GaCu2Ti3 [P4/mmm], Al_{Ga} defect, 1 in 4 / PBEsol / density of states within about 0.4 eV of the Fermi level 1.023 states/eV per atom
AgPdS4 [P2/c], neutral Vac_{Pd} defect, 24-atom cell / WC (remark: doubtful: the cell's symmetry or starting geometry may have kept it from a lower structure) / density of states within about 0.4 eV of the Fermi level 0.510 states/eV per atom
Zn2Pt2Ba [I4/mmm], neutral Vac_{Ba} defect, 25-atom cell / r2SCAN / density of states within about 0.4 eV of the Fermi level 0.338 states/eV per atom
Y2CoAl [P4/mmm], Sn substituting for Al, 1 in 8 / r2SCAN / density of states within about 0.4 eV of the Fermi level 0.448 states/eV per atom / spin polarisation near the Fermi level 17.54 % / net spin moment of the cell 7.195 μB / largest spin moment on one atom 1.612 μB
Ga12Mg [Im-3], neutral Mg_{Ga} defect, 26-atom cell / HISS / density of states within about 0.4 eV of the Fermi level 0.289 states/eV per atom
RhTi3Hf2 [R-3m] / WC / density of states within about 0.4 eV of the Fermi level 1.221 states/eV per atom
SnNi6Pt [P-6m2], neutral O_{i} defect, 24-atom cell / r2SCAN / density of states within about 0.4 eV of the Fermi level 1.030 states/eV per atom / spin polarisation near the Fermi level -43.60 % / largest spin moment on one atom 0.544 μB
In4N2PAs [P3m1] / HSE06 / density of states within about 0.4 eV of the Fermi level 0.067 states/eV per atom